Simulation summary

r2SCAN meta-GGA predicts that NbTiC2 in R-3m (remark: metallic, and in good metals electrons carry most of the heat) has an electronic heat conductivity λe at 300 K by the Wiedemann–Franz–Lorenz law of 38.00 W m-1 K-1, a Debye velocity vD of 6.33 km s⁻¹, a maximum speed of sound in any direction of 9.72 km s⁻¹, a minimum acoustic velocity v_min over all propagation directions of 5.50 km s⁻¹, a polycrystalline specific acoustic impedance ρv_L of 60.2 MRayl and a Cahill–Watson–Pohl κL,min at T = 300 K of 1.60 W m-1 K-1.